Computed values

cubic Sc2O3, N substitutional on O next to a Sc vacancy defect, charge +4, C1 symmetry, local vibrational mode: the 3rd highest of 5 found about its light atoms, mostly of atoms other than the defect's N
functional: DFT (r2SCAN)
mode kinetic energy fraction on O at 1.28 Å from the defect's N: 0.40
mode kinetic energy fraction on O at 1.25 Å from the defect's N: 0.30
mode kinetic energy fraction on O at 1.23 Å from the defect's N: 0.25
fractional contribution of the defect's nitrogen atom to the kinetic energy of the mode: 0.05

Mg-segregated Cu(001)/TiN(001) coincidence interface, substituting for Cu 1.3 Å from the interface plane, one solute atom per 0.83 nm², matched at 13:9 surface cells, rotated by 33.7°, TiN strained by 1.5% and 1.5%
functional: DFT (r2SCAN)
remark: not checked against measurements; an idealized interface, with no sites tried inside the TiN
E_seg relative to a substitutional site in bulk Cu (negative if bound): -0.49 eV

SiH2I2(ads) → SiH2I(ads) + I(ads) on C54 TiSi2(111) (Si termination, N(CH3)2 precoverage 3.7 nm⁻²), 1.36 nm² cell
functional: harmonic transition-state theory on RPBE//rev-vdW-DF2
remark: the layer rearranges into a higher form than its reference, and a lower one may exist; any barrier to entering the layer is left out
decadic logarithm of the reactive sticking coefficient at 300 °C in the absence of blocking by the layer: -20.7

N1 Zr1 in Fm-3m, boron atoms randomly occupying nitrogen lattice sites, 12.0 per 100 lattice sites, or 24% of the N sites
functional: DFT (PBEsol)
atomic RMSD from ideal lattice sites: 0.04 Å
largest principal strain against the equal-volume perfect lattice in any cell, good to 2 points: 0.1 %

Al in Fm-3m, one argon atom captured by a single vacancy, Ar next to 12 Al, including the vacancy's formation, Ar taken from Ar gas
functional: DFT (r2SCAN)
remark: not checked against measurements
solution energy E_sol excluding zero-point energy: 5.42 eV
zero-point-corrected energy of solution ΔE_sol: 5.45 eV

zinc-blende GaAs in F-43m, interstitial W atom, charge +3, spin 3/2, about Td symmetry, nucleus: As with 4 Ga at 2.45 to 2.47 Å, 6.33 Å from the atom with the most spin, mean of 24 alike
functional: hybrid DFT (HSE06)
remark: the isotropic part lacks core polarization; in a test radical the isotropic part was over 25% off the all-electron value
isotropic part of the ⁷⁵As hyperfine interaction: 0.40 MHz
⁷⁵As dipolar hyperfine coupling A_dip (A∥ = A_iso + 2A_dip): 0.31 MHz

amorphous mixed oxide of indium, gallium and zinc in the atomic proportions 1:4:1, O atom (bonded to 3 Ga; to 1 In and 2 Ga without the defect; 2.43 Å from the defect) at interstitial H (charge -1; as a hydroxyl; nearest metals Ga at 2.4 Å, Ga at 2.7 Å, In at 2.8 Å, In at 3.0 Å and Ga at 3.1 Å)
functional: DFT (r2SCAN)
remark: such values missed their lab check; a learned potential made the glass; metals trap two of the electrons, and in HSE06 such forms are almost never as stable as charge +1
nuclear quadrupole coupling constant C_Q of ¹⁷O: 2.45 MHz
asymmetry parameter η of the electric field gradient tensor: 0.52

4H-SiC, Ga substitutional on Si next to a Ga substitutional on Si, 4H polytype, charge -1, spin 1/2, on the hexagonal site of Si and the hexagonal site of Si, about Cs symmetry, nucleus: C with 3 Si at 1.85 to 1.87 Å and 1 Ga at 2.03 Å, 3.14 Å from the atom with the most spin, mean of 2 alike
functional: hybrid DFT (HSE06)
¹³C hyperfine tensor eigenvalue with the smallest absolute value: 6.88 MHz
principal ¹³C hyperfine coupling constant of intermediate magnitude: 7.01 MHz
principal ¹³C hyperfine coupling constant of largest magnitude: 45.7 MHz
part of the ¹³C hyperfine constant a_iso due to core-electron spin polarization: -14.8 MHz